Computed values

| Compound | Space group | Case | Theory | Remark | Result |
|---|---|---|---|---|---|
| O-covered Ir(111) (0.25 ML, fcc sites, 2×2) | - | C atom (bonded to 2 O and C) of intact adsorbed EtCOOH, coverage 0.98 per nm² | r2SCAN+rVV10 | at best metastable, as a reacted form is lower | shortest C–O bond length 1.24 Å; longest C–O bond 1.30 Å; interatomic distance between bonded C atoms 1.50 Å; vertical offset Δz from the highest non-H atom of the pre-adsorption surface 2.0 Å |
| hexagonal La2O3 | - | zirconium–hydrogen defect pair (Zr_La–H_i), charge 0, C1 but nearly Cs symmetry, local vibrational mode: the highest of 5 | RPBE at r2SCAN's lattice | the structure may be metastable in r2SCAN | harmonic mode frequency ω (70-site supercell, Brillouin zone sampled at one point) 1057 cm-1 |
| α-In2Se3-type monolayer of Al2Se2Te (Se-Al-Se-Al-Te from the bottom) | - | the polar form is the one with its fourfold metal below, uniform polarization reversal at fixed lattice, starting with the fourfold metal below and sixfold above, s is the path length over all atoms | r2SCAN+rVV10 | not checked against measurements | ΔE at s = 4.67 Å 84.4 meV per 5-atom cell |
| α-Al2O3 | - | arsenic substitutional on aluminum (AsAl), net spin 0 μB at charge 0 and 1 μB at charge -1 | HISS + one-dimensional multiphonon theory with HSE06 coupling | depends on where the coupling is taken; such values missed their lab check badly, and real capture can be far faster | σ_n (direct multiphonon, 300 K, q = 0) 9e-15 cm² |
| gas-phase ligand-exchange reaction RuHF4 + BH3 → RuH2F3 + BH2F | - | - | transition-state theory with Eckart tunneling on PW6B95-D3(BJ)//ωB97X-D3(BJ) (ωB97X-V for some structures) | not checked against measurements; in ωB97M-V at 300 °C it's limited by collisions, so only an upper bound; a lower saddle may exist; needs a change of spin, so may be far slower; overstated, as the saddle lies below the reactants; a path in another spin may be far faster | decadic logarithm of the limiting high-pressure rate constant k_∞ in cm³ molecule⁻¹ s⁻¹ at 100 °C on the quartet potential energy surface -9.2; decadic logarithm of the limiting high-pressure rate constant k_∞ in cm³ molecule⁻¹ s⁻¹ at 200 °C on the quartet potential energy surface -9.2; decadic logarithm of the limiting high-pressure rate constant k_∞ in cm³ molecule⁻¹ s⁻¹ at 300 °C on the quartet potential energy surface -9.4; decadic logarithm of the limiting high-pressure rate constant k_∞ in cm³ molecule⁻¹ s⁻¹ at 400 °C on the quartet potential energy surface -9.6 |
| AlN(10-10) with adsorbed NH2 (one per top Al) and H (one per top N) | - | reaction N-H* + SiCl4 → N-SiCl3* + HCl (first ligand exchange), 0.93 nm² cell | transition-state theory on ωB97M-V//r2SCAN+rVV10 | r2SCAN+rVV10 missed its lab check on barriers; the products lie above the transition state; the saddle may be that of another motion | log10 of the number of barrier crossings per second per free site from the gas at 1 Torr, 200 °C 3.8; log10 of the number of barrier crossings per second per free site from the gas at 1 Torr, 300 °C 3.0; log10 of the number of barrier crossings per second per free site from the gas at 1 Torr, 400 °C 2.5; log10 of the rate constant in s⁻¹ from the adsorbed state at 100 °C 4.8; log10 of the rate constant in s⁻¹ from the adsorbed state at 200 °C 6.5; log10 of the rate constant in s⁻¹ from the adsorbed state at 300 °C 7.5 |
| Si(111) whose top-layer Si atoms each carry one H | - | etch step (*Si)SiF3 + F(g) → *Si• + SiF4(g) (F• breaking the last Si-Si back bond), 1.15 nm² cell | HSE06-D3(BJ)//r2SCAN+rVV10 with a ωB97M-V cluster correction | r2SCAN+rVV10 missed its lab check on barriers; its electronic state is in doubt; no saddle was found; semilocal DFT tends to lower or remove radicals' barriers | overall barrier including desorption (largest rise from any state to a later one) 0.24 eV |
| Ge | #227 | interstitial palladium atom at a 30° Shockley partial dislocation, Burgers vector 1/6⟨112⟩, line along ⟨110⟩, glide plane (111), core structure: glide set, with its core atoms paired along the line, one defect per 16.1 Å of line | r2SCAN meta-GGA | - | Pd nearest-neighbour distance at the dislocation core (q = 0) 2.43 Å; q_Löwdin(Pd) at the dislocation core, defect charge q = 0 0.37 e; distance r from the core center, most stable site, charge state 0 1.1 Å; Voronoi excess volume, before segregation, of its most favourable core site at charge 0 4.1 % |
| zinc-blende CdTe | F-43m | P on Te's site next to a vacancy of Te, charge +1, Cs symmetry, local vibrational mode: the 3rd highest of 4 found about its light atoms, mainly a stretch of Cd-P | r2SCAN meta-GGA | - | harmonic vibrational frequency 279 cm-1; harmonic mode frequency ω (64-site supercell, Brillouin zone sampled at one point) 278 cm-1 |
| clean Cu(110) surface | - | Si atom (in C3H9Si; bonded to 3 C, and to 2 Cu of the surface) of the adsorbed product of the step SiMe3(NMe2) → SiMe3* + NMe2*, coverage 0.93 per nm² | r2SCAN ΔSCF on r2SCAN+rVV10 geometries | its lab check passed, but had no case like this; the product may have lower forms | Si 2p3/2 binding energy (referenced to the Fermi level, calibrated to one measured line) 99.36 eV |
| freestanding ZnO thin film with (10-10) orientation and 6 cation layers derived from the wurtzite structure (P63mc) | - | 2×1 cell, bare, doped with 1 Ca for Zn per 34 Å² cell, dopants in the second cation layer | r2SCAN+rVV10 | not checked against measurements | solution energy (taking up rock-salt CaO and giving off wurtzite ZnO) 0.593 eV per Ca; change in E_vac(dopant side) − E_vac(far side) due to doping 0.22 eV |
| GaN | #186 | oxygen interstitial at an a-type edge dislocation threading along [0001], Burgers vector 1/3⟨11-20⟩, line along [0001], glide plane (1-100), core structure: 5/7 ring, one defect per 10.4 Å of line | HSE06 on r2SCAN geometries | not checked against measurements | most stable charge state at the dislocation core with the Fermi level 51% of the way up the gap 0.00 e; equilibrium charge state q in the bulk for E_F = E_VBM + 51% of E_g 0.00 e; (0/-1) transition level above the bulk valence band maximum for the defect at the dislocation core 2.76 eV; ε(+2/0) − E_VBM in the bulk 1.50 eV; ε(0/-2) − E_VBM in the bulk 2.81 eV |
| β-Ga2O3 | #12 | zinc–zirconium defect pair (ZnGa–ZrGa), charge +1, spin 1/2, on the Ga site with 4 O at a mean 1.84 Å and the Ga site with 6 O at a mean 2.00 Å, about C1 symmetry, nucleus: Ga with 6 O at 1.92 to 2.06 Å, 2.02 Å from the atom with the most spin | r2SCAN on HSE06 geometries | - | N↑ − N↓ in the atom's Voronoi cell -0.005 electrons |
| rhombohedral perovskite LaAlO3 | - | nickel substitutional on aluminum (NiAl), net spin 1 μB at charge 0 and 2 μB at charge -1 | HISS | from an extrapolated curve; such barriers missed their lab check, and real ones can be far lower | classical activation energy for hole capture at charge -1, from the CC diagram 0.06 eV |
| bare TiO2(101) in the anatase structure | - | reaction MeOH → OMe* + H* (dissociative adsorption), 1.16 nm² cell | r2SCAN+rVV10 | - | new H-O bond length in the product 0.97 Å; new O-Ti bond length in the product 1.80 Å |
| monoclinic (P21/c) HfO2 with Al on 6.25% of the cation sites and V on 6.25% of the cation sites | - | stress-free, one quasi-random Hf28Al2V2O64 cell | r2SCAN+rVV10 | - | Q_Bader(O), mean -1.34 e |
| column-ordered wurtzite AlN with dopants occupying complete c-axis columns (Mg on 12.5% and Hf on 12.5% of all cation sites) | - | stress-free, Al36Mg6Hf6N48 cell, lowest unconstrained path found for polarization reversal in 48 formula units | HSE06 on r2SCAN+rVV10 geometries | not checked against measurements | energy barrier for polarization reversal 71.0 meV per formula unit |
| aqueous etch step in which HF2⁻ breaks the Si-O bond of the Ti-silicate cluster SiF3-OTi(OH)3 | - | 3 further explicit waters, etchant at 1 mol/L, associative path | r2SCAN-D4/SMD//B3LYP-D4 | this method missed its lab check; includes the metal's uptake of water; the metal may hold too few waters; forms with a further bridge, which can be much lower, were left out | free energy of the pre-reaction complex with respect to the isolated reactants at 25 °C -4.3 kJ mol⁻¹; G(TS1) − G(separated reactants) for Si–F bond formation with H transfer at 25 °C 14.2 kJ mol⁻¹; ΔG of the first intermediate (adduct) vs. separated reactants at 25 °C -36.8 kJ mol⁻¹; ΔG‡(TS2) with respect to the separated reactants for Si–F bond formation at 25 °C -8.3 kJ mol⁻¹; ΔG of the second intermediate vs. separated reactants (adduct, 25 °C) -59.8 kJ mol⁻¹; free energy of the third transition state (3 hydrogen transfers) relative to the isolated reactants at 25 °C -14.5 kJ mol⁻¹ |
| amorphous HfO2 with 6.7 F per nm² | - | C atom (bonded to 3 H and C; one of 2 alike) of intact adsorbed iPrOH, coverage 0.84 per nm² | r2SCAN ΔSCF on r2SCAN+rVV10 geometries | not checked against measurements; one small patch, and a learned potential made the glass; the surface is metastable, as it has a lower form; a bond of the surface opens | C 1s CLS referenced to C bonded to 3 H and C in the free iPrOH molecule, mean of 2 such atoms 0.19 eV; initial-state part of the C 1s shift (relative to C bonded to 3 H and C in gaseous iPrOH, a mean over 2 such atoms) 1.03 eV; final-state (screening) part of the C 1s shift (relative to C bonded to 3 H and C in gaseous iPrOH, a mean over 2 such atoms) -0.84 eV |
| clean Ru(0001) surface | - | band of the symmetric Ru-Si stretch of SiH bonded to three Ru (one mode per cell) at the reacting site before the step SiH2* → SiH* + H* (earlier: SiH4 dissociates at its bond to H, then the fragment gives H to the face), 1.0 nm² cell | rev-vdW-DF2 | one H had left the Si atom beforehand, which the equation doesn't show | mean bond length ⟨r⟩ of the stretching bonds 2.364 Å |
| ordered In0.5Ga0.5As | - | primary As recoil, CuAu-ordered zinc blende structure, bonded to 2 Ga and 2 In, 144-atom cell at 0 K, kicked about 3° off [1-11], 5° from pointing at a bonded neighbour, on a line that passes 0.2 Å from the Ga atom 2.5 Å ahead, one trajectory after a recoil of 9.95 eV | HSE06 on r2SCAN geometries | not checked against measurements | total formation energy of the relaxed residual defects 4.89 eV |
| interstitial F in the subsurface of Al/Ru-terminated RuAl(110) | - | the most weakly bound atom of an adsorbed layer of 5.3 F atoms/nm² (4 per cell), with the others left on the surface, most stable site up to 2.15 Å deep | rev-vdW-DF2 | this method missed its lab check on pure metals | energy relative to adsorbed F 3.96 eV |
| Rh_2 on clean IrO2(110) | - | unreacted with the surface | r2SCAN+rVV10 | this method missed its lab check; may include a change of the surface itself; the thin slab distorts | flat-lying to heaped or upright conversion energy 3.63 eV |
| O/c-TaN(100) (cubic phase) with 10.4 O atoms nm⁻² adsorbed on the originally clean surface | - | removal of one surface atom as TaO2(g), 0.77 nm² cell | rev-vdW-DF2//r2SCAN+rVV10 | not checked against measurements; a lower structure may exist; a rebuilt layer, which a real surface needn't reach; an upper bound; r2SCAN+rVV10's magnetism here may be an artefact; the slab may be too thin; the starting surface has a lower form | ΔE_rem (minimum over sites found, any ligands supplied by the surface) 8.62 eV |
| (111)Si/Si3N4 structure | - | Si atom (bonded to 4 N at 1.71 to 1.76 Å; 3.2 Å from the defect's centre; 4.7 Å into the amorphous Si3N4 from the interface) at an N vacancy (charge +1; 3.6 Å into the amorphous Si3N4 from the interface) in a stack | HSE06 hybrid DFT | one small model of the interface; atoms move off their sites | ground-state Si partial charge from intrinsic atomic orbitals 1.48 e |
| non-crystalline In–Ga–Zn oxide with [In]:[Ga]:[Zn] = 4:2:3 | - | random O atom, defect-free | r2SCAN with a full core hole | such values missed their lab check; a learned potential made the glass | mean E_onset at the O K edge (4 sites bonded to 2 In + 1 Zn, threshold 0.25 Mb, broadening 1 eV, calibrated to expt. ZnO peak) 531.41 eV; mean E_onset at the O K edge (3 sites bonded to 2 In + 2 Zn, threshold 0.25 Mb, broadening 1 eV, calibrated to expt. ZnO peak) 531.66 eV; mean E_onset at the O K edge (5 sites bonded to 3 In + 1 Zn, threshold 0.25 Mb, broadening 1 eV, calibrated to expt. ZnO peak) 531.59 eV; mean E_onset at the O K edge (7 sites bonded to 1 In + 2 Ga, threshold 0.25 Mb, broadening 1 eV, calibrated to expt. ZnO peak) 532.39 eV; ⟨E_onset⟩ of the O K edge (mean of 9 sites coordinated to 1 In + 1 Ga + 1 Zn, σ_abs = 0.25 Mb, broadening 1 eV, aligned to exp. ZnO peak) 531.79 eV; O K-edge XAS centroid (528–548 eV, 1 eV broadening, calibrated to the measured ZnO peak, averaged over 48 sites) 538.53 eV |
| layered hexagonal (held flat) AlN with Mg on 25% of the cation sites and Zr on 25% of the cation sites, with the dopants confined to every second basal plane | - | stress-free, Al24Mg12Zr12N48 cell | r2SCAN+rVV10 | - | effective coordination number (ECN) of N 4.5; mean interatomic distance from N to its bonded neighbors 2.052 Å |
| monoclinic ZrO2 | - | yttrium substitutional on zirconium (YZr), charge 0, spin 1/2, about C1 symmetry, nucleus: Y with 7 O at 2.17 to 2.37 Å, part of the defect, 2.37 Å from the atom with the most spin | HSE06 hybrid DFT | a lower, rearranged state exists | N↑ − N↓ in the atom's Voronoi cell -0.005 electrons; l = 0 projected spin population in the atom's PAW sphere -0.001 electrons; local p-channel spin population (PAW-sphere projection) -0.003 electrons; N_d↑ − N_d↓ in the atom's PAW sphere -0.007 electrons |
| amorphous indium-zinc oxide (5:1 In:Zn) | - | O atom (bonded to 3 In; 3.40 Å from the defect) at an O vacancy with one H 3.7 Å away (charge -1; as H on metal; the missing O was bonded to 3 In; the metals nearest to the vacant site are In at 1.9 Å, In at 2.0 Å, In at 2.4 Å, In at 2.7 Å and Zn at 4.0 Å) | r2SCAN meta-GGA | not checked against measurements; a learned potential made the glass; the structure isn't a minimum in HSE06; it may ionize in a larger cell; metals trap two of the electrons, and in HSE06 such forms are almost never as stable as charge +1; without the cell's charged background, about 0.2 eV higher per unit of positive charge; with the core hole its sign may differ | initial-state O 1s binding energy relative to the average for oxygen in the defect-free film 0.15 eV; change in the atom's initial-state O 1s binding energy on introducing the defect 0.00 eV |
| amorphous In-Zn oxide (In:Zn = 2:1) | - | In atom (bonded to 6 O; 3.95 Å from the defect) at an O vacancy holding one H (charge +1; as H on metal; the missing O was bonded to 3 In; nearest metals In at 2.0 Å, In at 2.3 Å, In at 2.4 Å, In at 3.1 Å and In at 3.2 Å) | HSE06 on r2SCAN geometries | such values missed their lab check, which had only other elements; a learned potential made the glass; the structure isn't a minimum in HSE06 | ¹¹⁵In C_Q -164 MHz |
| non-crystalline In–Ga–Zn oxide with [In]:[Ga]:[Zn] = 10:1:1 | - | O atom (neighbours In at 2.04 Å (which has 6 O), In at 2.12 Å (6 O), In at 2.13 Å (6 O); 3.47 Å from the defect) at an O vacancy holding one H (charge +1; as H on metal; the missing O was bonded to 4 In; nearest metals In at 2.0 Å, In at 2.5 Å, In at 2.6 Å, In at 3.4 Å and In at 4.2 Å) | HSE06 on r2SCAN geometries | such values missed their lab check; a learned potential made the glass | ¹⁷O QCC (C_Q) 6.19 MHz; asymmetry η_Q of the quadrupole coupling tensor 0.35 |
| amorphous Si3N4 with 4.3 NH2 and 4.3 NH per nm² | - | band of the symmetric N-H stretch of NH2 bonded to Si (2 modes per cell) at the reacting site before the step N-H* + Hf(NMe2)4 → N-Hf(NMe2)3* + HNMe2, 1.2 nm² cell | GGA-PBEsol | not checked against measurements; one small patch, and a learned potential made the glass | per-cell infrared absorption intensity for light polarized normal to the surface 3.3 km/mol |